[r2SCAN meta-GGA] tetragonal VCuSn2 (P4/nmm, #129), 119Sn Mössbauer effect: mean isomer shift against CaSnO3 or SnO2 = 1.98 mm/s
[r2SCAN meta-GGA] orthorhombic ScCuSn2 (Cmcm, #63), 119Sn Mössbauer effect: mean isomer shift against CaSnO3 or SnO2 = 1.93 mm/s
[r2SCAN meta-GGA] Sc3Sn5 (Fddd), 119Sn Mössbauer spectrum: mean isomer shift against CaSnO3 or SnO2 = 2.09 mm/s
[r2SCAN meta-GGA] Ti4Ta2Sn3C3 (C2/c), 119Sn Mössbauer spectrum: mean isomer shift against CaSnO3 or SnO2 = 1.96 mm/s
[r2SCAN meta-GGA] BaRu3Sn6 (Cmcm), 119Sn Mössbauer spectrum: mean isomer shift against CaSnO3 or SnO2 = 2.01 mm/s
[r2SCAN+rVV10] Sn3As2Te6 (R-3m), 119Sn Mössbauer spectrum: mean isomer shift against CaSnO3 or SnO2 = 3.38 mm/s
[r2SCAN+rVV10] triclinic CaSn2S5 (P-1, #2), 119Sn Mössbauer effect: mean isomer shift against CaSnO3 or SnO2 = 1.29 mm/s
[r2SCAN+rVV10] monoclinic Sn6Sb2AsTe3 (C2/m, #12), 119Sn Mössbauer effect: mean isomer shift against CaSnO3 or SnO2 = 2.91 mm/s
[r2SCAN+rVV10] tetragonal AgSn3Te4 (I4/mmm, #139), 119Sn Mössbauer effect: mean isomer shift against CaSnO3 or SnO2 = 3.19 mm/s
[r2SCAN meta-GGA] La2Pt3AgSn4 (P-4m2), 119Sn Mössbauer spectrum: mean isomer shift against CaSnO3 or SnO2 = 1.62 mm/s
[r2SCAN meta-GGA] tetragonal BaZn4Sn3 (P4/mmm, #123), 119Sn Mössbauer effect: mean isomer shift against CaSnO3 or SnO2 = 1.92 mm/s
[r2SCAN meta-GGA] tetragonal Sr2Pt3Sn4Ge (P-4m2, #115), 119Sn Mössbauer effect: mean isomer shift against CaSnO3 or SnO2 = 1.79 mm/s
[r2SCAN meta-GGA] tetragonal KAuSn3 (I4mm, #107), 119Sn Mössbauer effect: mean isomer shift against CaSnO3 or SnO2 = 2.37 mm/s
[r2SCAN+rVV10] monoclinic Cs2Sn3Cl8 (C2/m, #12), 119Sn Mössbauer effect: mean isomer shift against CaSnO3 or SnO2 = 4.13 mm/s
[r2SCAN+rVV10] monoclinic Ca5Sn3Br16 (Cm, #8), 119Sn Mössbauer effect: mean isomer shift against CaSnO3 or SnO2 = 4.26 mm/s
[r2SCAN meta-GGA] Sc2IrPt3Sn4 (P-4m2), 119Sn Mössbauer spectrum: mean isomer shift against CaSnO3 or SnO2 = 1.49 mm/s
[r2SCAN+rVV10] triclinic Sn(PF6)F (P1, #1), 119Sn Mössbauer effect: mean isomer shift against CaSnO3 or SnO2 = 4.20 mm/s
[r2SCAN meta-GGA] tetragonal BaCaSn3 (P4_2/mmc, #131), 119Sn Mössbauer effect: mean isomer shift against CaSnO3 or SnO2 = 2.24 mm/s
[r2SCAN meta-GGA] monoclinic La3Pt2Sn4 (C2/m, #12), 119Sn Mössbauer effect: mean isomer shift against CaSnO3 or SnO2 = 1.84 mm/s
[r2SCAN meta-GGA] trigonal Li13Sn5 (P-3m1, #164), 119Sn Mössbauer effect: mean isomer shift against CaSnO3 or SnO2 = 1.92 mm/s
[r2SCAN meta-GGA] Sn5As4S (I4/mmm), 119Sn Mössbauer spectrum: mean isomer shift against CaSnO3 or SnO2 = 2.77 mm/s
[r2SCAN meta-GGA] tetragonal La2Ir3ZnSn4 (P-4m2, #115), 119Sn Mössbauer effect: mean isomer shift against CaSnO3 or SnO2 = 1.57 mm/s
[r2SCAN meta-GGA] orthorhombic Ba3Pt2Sn3 (Cmcm, #63), 119Sn Mössbauer effect: mean isomer shift against CaSnO3 or SnO2 = 1.96 mm/s
[r2SCAN meta-GGA] tetragonal La2Ir3PtSn4 (P-4m2, #115), 119Sn Mössbauer effect: mean isomer shift against CaSnO3 or SnO2 = 1.54 mm/s